DFT results

1. pyrite-type PdN$_{2}$: r2SCAN formation energy 0.4 eV/atom
2. Zn$_{3}$AgRh$_{2}$ (P4/mmm): r2SCAN formation energy -0.4 eV/atom
3. chalcopyrite CuBS$_{2}$: r2SCAN+rVV10 formation energy -0.5 eV/atom
4. half-Heusler ZnLiSb: r2SCANh formation energy -0.5 eV/atom